Crystal	Case	Method	Remark	V(r = 0.3 Å) [eV]	V(r = 0.35 Å) [eV]	V(r = 0.4 Å) [eV]	V(r = 0.45 Å) [eV]	V(r = 0.5 Å) [eV]	V(r = 0.6 Å) [eV]
free pair of neutral gallium and technetium atoms	lowest electronic state found, relative to the separated-atom limit	scalar-relativistic ωB97M-V	not checked against measurements	8435.9	5672.2	3923.8	2817.0	2072.2	1086.4